crystal	symmetry	case	theory	remark	result
rutile SnO$_{2}$	P4$_{2}$/mnm	interstitial iron (Fe$_\text{i}$)	r²SCAN	a lower state may be missing	unpaired electrons (charge +4) 2; unpaired electrons (charge +3) 5; unpaired electrons (charge +2) 4; local moment on the Fe atom (charge +4, in its PAW sphere) 1.81 μB; local moment on the Fe atom (charge +3, in its PAW sphere) 4.06 μB; local moment on the Fe atom (charge +2, in its PAW sphere) 3.55 μB
adlayer of Me-amd on Si-terminated NiSi2(111)	-	1.54 nm² cell, Me-amd: N,N'-dimethylacetamidinate	RPBE//rev-vdW-DF2	not checked against measurements	mean formation energy per adsorbate (0.7 per nm², against CH4(g), NH3(g) and H2(g)) 4.87 eV; mean formation energy per adsorbate (1.3 per nm², against CH4(g), NH3(g) and H2(g)) 4.95 eV; mean formation energy per adsorbate (2.0 per nm², against CH4(g), NH3(g) and H2(g)) 5.19 eV; mean formation energy per adsorbate (2.6 per nm², against CH4(g), NH3(g) and H2(g)) 5.38 eV; mean formation energy per adsorbate (3.3 per nm², against CH4(g), NH3(g) and H2(g)) 5.78 eV; mean formation energy per adsorbate (3.9 per nm², against CH4(g), NH3(g) and H2(g)) 6.14 eV
hydroxylated monoclinic ZrO2(-111), with 4.5 bridging OH per nm²	-	etch step HCl(g) → Cl (on 1 Zr) + H (on 1 O) (HCl splitting its H-Cl bond, starting over Zr and O), 1.33 nm² surface cell	r2SCAN+rVV10	-	highest occupied level of the slab (before the step, relative to vacuum) -6.52 eV; lowest unoccupied level of the slab (before the step, relative to vacuum) -2.10 eV; change in the cell's outward dipole (with the products adsorbed, from the surface before the step) -0.35 e Å
Al$_{3}$Hf$_{4}$	P6/mmm	-	rev-vdW-DF2	-	volume 19.0 Å³/atom
IrYGe	Pnma	relaxed using the r2SCAN functional, b the shortest axis and c the longest	GGA-PBEsol	-	ballistic conductance per area (across the (111) plane) 0.291 ×10¹⁵ S/m²
gaseous In(HCOO)(CH3)2	-	-	ωB97X-D3(BJ)	-	dipole moment 1.46 D
gas-phase dissociation ZnH(NEtMe) → ZnH + NEtMe	-	-	PBE0-D3(BJ)//ωB97X-D3(BJ)	not checked against measurements	bond dissociation energy at 0 K 2.83 eV
Si(100)-(2×1), with one NH2 and one H on each dimer, and every NH2 on the same side of the row	-	band of the rock of NH2 bonded to Si (mixed with the rock of CH3 bonded to Si; 2 modes per cell) at the reacting site after the step N-H* + SiMe3(NMe2) → N-SiMe3* + HNMe2, 1.2 nm² cell	GGA-PBEsol	not checked against measurements; the product may have lower forms	infrared intensity (per cell, field normal to the surface) 1.6 km/mol
In/Nb co-doped tetragonal Hf$_{0.5}$Zr$_{0.5}$O$_{2}$ (P42/nmc) with 12.5% In and 12.5% Nb on the cation sites	-	fully relaxed, single Hf$_{12}$Zr$_{12}$In$_{4}$Nb$_{4}$O$_{64}$ SQS	GGA-PBEsol	not checked against measurements	shortest edge of the pseudocubic cell 5.062 Å; middle edge of the pseudocubic cell 5.068 Å; longest edge of the pseudocubic cell 5.233 Å
the aqueous cleavage of the Si-O bond of Si(OH)2-O in the ring Si(OH)2O(Si(OH)2O) (a cluster model of strained SiO2) by HF	-	3 further explicit waters, etchant at 1 mol/L, associative path	LC-ωPBE-D3(BJ)/SMD//B3LYP-D4	this method missed its lab check; the change with temperature is unreliable	log10 of the Eyring rate per bond in s⁻¹ (80 °C, 1 mol/L of etchant) 7.1
bare TiN(100) slab	-	reaction RuO4 → RuO3* + O* at a full inhibitor layer of isopropanol (bound by iPrOH → C3H7O* + ½ H2; 5.0 per nm²), 1.78 nm² supercell	optB88-vdW//r2SCAN+rVV10	not checked against measurements; from a constrained structure, not a true saddle; its electronic state is in doubt; other bonds change too	transition-state energy (relative to the separated reactants) -3.43 eV; activation barrier (from the adsorbed state) 0.70 eV; shift of the transition-state energy by the inhibitor (inhibited less uninhibited surface, each at its best site) 2.63 eV
Ta(CH$_{3}$)(NH$_{3}$)Cl$_{2}$* → Ta(NH$_{3}$)Cl$_{2}$* + CH$_{3}$* on TaN(10$\bar{1}$1) (ε phase, N-term.)	-	-	rev-vdW-DF2	this method puts whole depositions too far uphill	reaction energy (each species adsorbed separately) -0.44 eV
amorphous Al$_{2}$O$_{3}$ with 7.2 OH/nm²	-	reaction O-H* + MoOF4 → O-MoOF3* + HF at a full inhibitor layer of bis(dimethylamino)dimethylsilane (bound by SiMe2(NMe2)2 + H* → SiC4H12N* + C2H7N; 1.8 per nm²), less one molecule per cell,, 1.11 nm² supercell, gas pressure 10 Pa	transition-state theory on optB88-vdW//r2SCAN+rVV10	not checked against measurements; its electronic state is in doubt; one patch of a glass that a learned potential made; the slab has a lower form; with estimated vibrations	log10 of the net rate per site in s⁻¹, ignoring competing reactions (250 °C) 4.2; log10 of the net rate per site in s⁻¹, ignoring competing reactions (400 °C) 4.2; log10 of the net rate per site in s⁻¹, ignoring competing reactions (550 °C) 4.1
chd adsorbed on Ru/Si-terminated CsCl-type RuSi(110)	-	chd: 1,3-cyclohexadiene	detailed balance with unit sticking on rev-vdW-DF2	this method missed its lab check on binding energies	log10 of the desorption rate constant in s⁻¹ (200 °C) 2.6; log10 of the desorption rate constant in s⁻¹ (300 °C) 5.3; log10 of the desorption rate constant in s⁻¹ (400 °C) 7.1
Cl/Al(110) with 2.2 Cl atoms nm⁻² adsorbed on the originally clean surface	-	0.90 nm² surface cell	r2SCAN+rVV10	from a provisional projection	mean ICOHP of the intact back bonds to Al before the modification (surface Al bonded to 1 Cl of the added atoms) -2.21 eV; mean ICOHP of the intact back bonds to Al after the modification (surface Al bonded to 1 Cl of the added atoms) -1.91 eV
elementary step CH$_{3}$CH* + * → CH$_{2}$CH* + H* on Mo(111)	-	-	harmonic transition-state theory on optB88-vdW//rev-vdW-DF2	the same calculation in rev-vdW-DF2 missed its lab check on barriers	log10 of the forward rate constant in s⁻¹ (200 °C) 10.1; log10 of the forward rate constant in s⁻¹ (300 °C) 10.4; log10 of the forward rate constant in s⁻¹ (400 °C) 10.6; log10 of the backward rate constant in s⁻¹ (300 °C, per site at unit coverages) 6.9
amorphous TiO$_{2}$ with 4.1 OH/nm²	-	bis(ethylcyclopentadienyl)ruthenium adsorbed on a full inhibitor layer of aniline (bound by aniline + OH* → C6H6N* + H2O; 2.7 per nm²), less one molecule per cell,, 1.46 nm² supercell	optB88-vdW//r2SCAN+rVV10	not checked against measurements; one patch of a glass that a learned potential made	molecular adsorption energy (negative if bound) -1.40 eV
aqueous [AlF2(H2O)4]⁺	-	octahedral, singlet	B3LYP-D4/C-PCM with no outer waters	-	bond length from Al to F 1.733 Å; shortest bond length from Al to water 1.964 Å; longest bond length from Al to water 1.969 Å
sinoite (Si$_{2}$N$_{2}$O)	-	hydrogen–hydrogen defect pair (H$_\text{i}$–H$_\text{i}$), charge +1, spin 1/2, about C1 symmetry, nucleus: O with 2 Si at 1.62 to 1.63 Å, 2.42 Å from the atom with the most spin	HSE	this charge is never the stable one	isotropic ¹⁷O hyperfine coupling a -16.3 MHz; axial ¹⁷O hyperfine coupling b (A∥ = a + 2b) -4.04 MHz; quadrupole coupling eQVzz/h of ¹⁷O -5.31 MHz; field-gradient asymmetry η 0.17; net spin on the atom (in its Voronoi cell) 0.022 electrons; net s spin on the atom (in its PAW sphere) 0.002 electrons
gaseous AlH2(NH3)	-	name: amminedihydridoaluminium	ωB97X-D3(BJ)	-	Hirshfeld charge on the Al atom 0.08 e; Hirshfeld charge on each lone H on the central Al -0.19 e; Hirshfeld charge on the ammine ligand 0.30 e; Hirshfeld spin population on the Al atom 0.83; Hirshfeld spin population on each lone H on the central Al 0.06; Hirshfeld spin population on the ammine ligand 0.06
isolated neutral Kr–Hf diatomic system	-	energy: CM frame, scattering: classical, potential: repulsive part, state: lowest found	scalar-relativistic r2SCAN	not checked against measurements	momentum-transfer cross section (at 100 eV) 5.10 Å²; momentum-transfer cross section (at 300 eV) 3.18 Å²; momentum-transfer cross section (at 1000 eV) 1.76 Å²; momentum-transfer cross section (at 3000 eV) 0.982 Å²
a-InGaZnO$_{4}$ at a low density of 5.53 g/cm³	-	O atom (bonded to 1 In, 1 Ga and 1 Zn; 3.37 Å from the defect) at an O vacancy holding one H (charge -1; as H on metal; the missing O was bonded to 1 Ga and 2 Zn; nearest metals Ga at 1.6 Å, Zn at 2.4 Å, Zn at 2.8 Å, Zn at 3.3 Å and Ga at 3.3 Å)	HSE06 on r2SCAN geometries	such values missed their lab check; a learned potential made the glass; metals trap two of the electrons, and in HSE06 such forms are almost never as stable as charge +1	quadrupole coupling C_Q of ¹⁷O 5.68 MHz
Bi$_{2}$Zr	Pnnm	geometry optimized at the r²SCAN level, axis convention c < a < b	LAK	without dispersion, so weakly bound layers or chains may lie too far apart	product ρλ of resistivity and mean free path (constant mean free path, along a) 136 ×10⁻¹⁶ Ω m²; product ρλ of resistivity and mean free path (constant mean free path, along b) 60.8 ×10⁻¹⁶ Ω m²; product ρλ of resistivity and mean free path (constant mean free path, along c) 76.5 ×10⁻¹⁶ Ω m²; product ρλ of resistivity and mean free path (constant mean free path, from the conductivity's mean over directions) 81.3 ×10⁻¹⁶ Ω m²
gas-phase reaction Si(CH3)3(OCH3) + SiH(OSiH3)3 → SiH(CH3)3 + Si(OCH3)(OSiH3)3	-	second reactant: a molecular model of a hydride; surface modeled: silica	ωB97M-V//ωB97X-D3(BJ)	not checked against measurements	reaction enthalpy at 298 K -13.8 kJ/mol; Gibbs energy of reaction at 100 °C and 1 bar -15.6 kJ/mol; Gibbs energy of reaction at 200 °C and 1 bar -15.6 kJ/mol; Gibbs energy of reaction at 300 °C and 1 bar -15.5 kJ/mol; Gibbs energy of reaction at 400 °C and 1 bar -15.4 kJ/mol
yttrium-doped HfO$_{2}$, monoclinic P21/c polymorph, 6.25% cation-site substitution, 1.56% of O sites vacant as compensation	-	polar-phase (111) in-plane lattice, ε$_{∥}$ = +2%, this phase in its lowest-energy epitaxial orientation, single quasirandom Hf$_{30}$Y$_{2}$O$_{63}$ supercell	r2SCAN+rVV10	-	effective coordination number of Y 6.2; mean bond length of Y 2.238 Å; effective coordination number of Hf 6.6; mean bond length of Hf 2.122 Å; effective coordination number of O 3.4; mean bond length of O 2.125 Å
β-Si3N4	P63/m	Sn on Si's site	r²SCAN	-	Bader charge of the Sn atom (defect charge 0) 2.24 e; Bader charge of the Sn atom (defect charge -2) 1.20 e
L21 InCu$_{2}$Sc	-	geometry optimized at the r²SCAN level	r2SCAN + Boltzmann transport with a constant relaxation time	this method missed its lab check on Hall coefficients for a constant mean free path; the mean Hall coefficient's sign depends on the scattering that is assumed	ordinary weak-field Hall coefficient at 295 K (negative if electron-like) -0.264 ×10⁻¹⁰ m³/C
CuAu-type In$_{0.5}$Ga$_{0.5}$As	-	vacancy–antimony defect pair (V$_\text{As}$–Sb$_\text{As}$), ordered alloy, lowest-energy configuration along the migration path	HSE	a rival form or path lies close; not checked against measurements	lowest principal value of the elastic dipole (positive if it expands the crystal) (charge +1, Fermi level at the valence band top) -6.1 eV; middle principal value of the elastic dipole (positive if it expands the crystal) (charge +1, Fermi level at the valence band top) 1.6 eV; highest principal value of the elastic dipole (positive if it expands the crystal) (charge +1, Fermi level at the valence band top) 9.1 eV
gas-phase ion-pair formation e⁻ + InMe3(SMe2) → InMe3⁻ + Me2S⁺ + e⁻	-	-	r2SCAN-D4//ωB97X-D3(BJ)	not checked against measurements	thermochemical threshold energy at 0 K 8.62 eV
uncovered W(100) substrate	-	one impact of a neutral 15 eV He atom, normal incidence, impact parameters 1.81 and 1.89 Å to two top-layer W atoms, slab at 0 K, depth measured from the topmost host atom, positive inward	r2SCAN molecular dynamics	one trajectory, not a mean	kinetic energy of the projectile (at 0.5 fs) 14.94 eV; kinetic energy of the projectile (at 2.9 fs) 14.81 eV; kinetic energy of the projectile (at 5.4 fs) 14.49 eV; kinetic energy of the projectile (at 7.8 fs) 13.80 eV; kinetic energy of the projectile (at 10.4 fs) 12.26 eV; kinetic energy of the projectile (at 13.2 fs) 10.14 eV
Al-site Sn at the [1$\bar{1}$0] symmetric tilt Σ3 (112) grain boundary in CsCl-type RuAl	-	one solute per 0.87 nm² of boundary area	r²SCAN	not checked against measurements; the host has moments that may be an artifact	segregation energy from a substitutional site in bulk RuAl (negative if bound) (most stable site) -0.08 eV
cyclic adsorbate cyclo[C(CH$_{3}$)CH$_{2}$CH$_{2}$CH$_{2}$CH] on a Pt(111) slab	-	-	detailed balance with unit sticking on rev-vdW-DF2	this method missed its lab check on binding energies	log10 of the desorption rate constant in s⁻¹ (200 °C) 2.0; log10 of the desorption rate constant in s⁻¹ (300 °C) 4.8; log10 of the desorption rate constant in s⁻¹ (400 °C) 6.8